formula & symmetry & theory & γ$_{surf}$ [J/m^2] \\
\hline
LiZn$_{2}$AlSe$_{4}$(102) & I$\bar{4}$2m & r²SCAN & 0.50 \\